{"formula": "Rb3CeF6", "sg": "Fm-3m", "xc": "r2SCAN+U", "band gap pressure coefficient [meV/GPa]": -7.0, "calculated slope of E_g versus the natural logarithm of volume [eV]": 0.20, "calculated a_V (lowest direct gap) [eV]": 0.19, "normalized volume derivative of the magnetic moment, (V/M)(dM/dV)": 0.00, "bulk modulus [GPa]": 29.4}
{"formula": "CaMnGe₂O₇", "sg": "C2", "xc": "r2SCAN+U", "band gap pressure coefficient [meV/GPa]": 56.2, "calculated slope of E_g versus the natural logarithm of volume [eV]": -6.74, "calculated a_V (lowest direct gap) [eV]": -6.18, "normalized volume derivative of the magnetic moment, (V/M)(dM/dV)": 0.47, "bulk modulus [GPa]": 120}
{"formula": "Th3N4", "sg": "R-3m", "xc": "DFT-r2SCAN", "band gap pressure coefficient [meV/GPa]": -18.5, "calculated slope of E_g versus the natural logarithm of volume [eV]": 2.70, "calculated a_V (lowest direct gap) [eV]": 0.97, "bulk modulus [GPa]": 146}
{"formula": "La2Mo3O12", "sg": "P-421m", "xc": "DFT-r2SCAN", "band gap pressure coefficient [meV/GPa]": 18.2, "calculated slope of E_g versus the natural logarithm of volume [eV]": -0.94, "calculated a_V (lowest direct gap) [eV]": -0.79, "bulk modulus [GPa]": 51.7}